{"formula": "V4O5F7", "sg": "P1", "xc": "r2SCAN+rVV10", "remark": "the magnetic order is undecided", "magnetic moment [μB/atom]": 0.19}
{"formula": "Hg2GeSe4", "sg": "I-4", "xc": "r2SCAN+rVV10", "energy of the cheapest swap of two unlike atoms [eV]": 1.25}
{"formula": "YRh3P", "sg": "I4mm", "case": "(112) surface", "xc": "the study of adsorption in HSE06 (starting from r2SCAN's structures)", "adsorption energy of H by HSE06 [eV]": -0.869}
{"formula": "Ta5W3(113) surface", "sg": "P4/mmm, #123", "xc": "r2SCAN", "work function [eV]": 3.99}
{"formula": "Nb10C7", "sg": "C2/m, #12", "xc": "LDA", "volume [Å³/atom]": 12.5}
{"formula": "Er2InTe", "sg": "Cmcm", "xc": "r2SCAN", "shear modulus [GPa]": 37, "Young's modulus [GPa]": 95}
{"formula": "Pt3Cu2(001) surface", "sg": "I4/mmm, #139", "xc": "r2SCAN", "work function [eV]": 5.72}
{"formula": "Hf2Al(332) surface", "sg": "I4/mcm, #140", "xc": "r2SCAN", "work function [eV]": 4.17}